r2SCAN on r2SCAN+rVV10 geometries predicts that a surface Rh atom (bonded to 9 Rh, and to N of the adsorbate; 0.1 Å above the adsorbate-free surface's top heavy atom; one of 3 alike) beside intact adsorbed N2O on bare Rh(111) (coverage 1.01 per nm²) (remark: at best metastable, as a reacted form is lower) has a Bader charge of Rh (ground state) of 0.14 e, a Bader charge of Rh (with the core hole, counting its charge) of 0.01 e and a range of the initial-state Rh 3d5/2 shifts over the like atoms (highest less lowest) of 0.11 eV.